First-principles data

At the r²SCAN level, the Cu4Mg4NiO9(20-1) surface [Cm, no. 8] shows a surface energy σ of 1.03 J m⁻².

At the r²SCAN level, La6Ti5TcSb5AsO36 [C2, no. 5] shows a ρ_calc of 5.53 g/cc, a decomposition energy (negative if stable) of 21 meV/atom and an atomization energy per atom of 5.91 eV/atom.

According to r2SCAN+rVV10, KCuSe [Pnma, no. 62] has an E_form of -0.78 eV/atom.

At the r²SCAN level, TlAsF6 [R-3m, no. 166] shows a magnetic moment per atom of 0.00 μ_B/atom.

According to HSE, Sc8V7O28(NO4) [I-42m, no. 121] has an E_form of -2.79 eV/atom.

At the r²SCAN level, MgPdTeO6 [P-31c, no. 163] shows a bulk modulus B0 of 132 GPa.

According to r²SCAN, Pt8Al [I4/mmm] has a ρ_calc of 19.50 g/cc, a decomposition energy (negative if stable) of -13 meV/atom, an atomization energy per atom of 5.77 eV/atom and an electronic DOS g(EF) of 0.96 per eV per atom.

According to r²SCAN, Li2SrGeS4 [I-42m, no. 121] has an E_form of -1.44 eV/atom.

At the r²SCAN level, Mg2Hf3N2 [R-3m, no. 166] shows an E_form of -1.07 eV/atom.

At the r²SCAN level, the ZrN(10-10) surface [P63/mmc, no. 194] shows a surface energy σ of 2.09 J m⁻².

According to r2SCAN+U, Gd15MgTi15SiO48 [P1, no. 1] has a ρ_calc of 6.93 g/cc and a decomposition energy (negative if stable) of 26 meV/atom.

According to r²SCAN, the TiNiCu2(012) surface [Pmmn, no. 59] (spin-paired calculation) has a vacuum work function of 4.48 eV.

At the r²SCAN level, CaNiGa2 [Cmcm, no. 63] shows a shear modulus G of 39 GPa and an elastic modulus of 97 GPa.

According to r2SCAN+rVV10, NaCa4B3N6 [Im-3m, no. 229] has a theoretical energy gap of 2.55 eV.

At the HSE level, BAs [P42/mnm] shows a theoretical energy gap of 1.34 eV. In experiments on BAs (F-43m), the band gap is 1.8 eV (approximate value).

According to r²SCAN, the (110) surface of Pd3Pb3Bi4 [I422] (slab: large) has an E_ads(H) from r2SCAN of -0.10 eV, an adsorption energy of CO calculated with the r²SCAN functional of -0.95 eV and a r2SCAN adsorption energy of H relative to that of CO of 0.86 eV.